Q: What does DD-RSH-CAM with spin-orbit coupling give for Sc8La8SbAsSe20Br2 in P1?
A: The calculated energy band gap is 1.98 eV.